DFT results

Si substituting for Al at the Σ5 (210)[001] symmetric tilt grain boundary in NiAl with the CsCl structure, solute swapped for an Al atom 1.9 Å from the plane of the boundary, one per 0.73 nm² of boundary area; r²SCAN (remark: not checked against measurements); segregation energy from a substitutional site in bulk NiAl (negative if bound): 0.03 eV